Calculated properties

| Compound | Space group | System | Method | Remark | net spin magnetic moment per cell [Bohr magnetons] | Largest atomic spin magnetic moment [Bohr magnetons] |
|---|---|---|---|---|---|---|
| Ga5Al2As7 | Imm2 | neutral Al vacancy, 28-atom cell | r²SCAN | doubtful: the moment doesn't fit the electron count, so bands are partly filled on this k-mesh | 0.832 | 0.199 |